Computed values

formula	system	functional	remark	molybdenum–hydrogen bond length [Å]	minimum Mo–Mo bond length [Å]	longest Mo–Mo bond [Å]
bare (110)-oriented molybdenum surface	surface Mo atom (bonded to H and 10 Mo; level with the adsorbate-free surface's top heavy atom; one of 4 alike) beside reacted SiH2I2 (split into Si (on Mo), 2 × H (on Mo) and 2 × I (on Mo)), coverage 0.89 per nm²	r2SCAN+rVV10	other products may be lower	1.93	2.63	3.16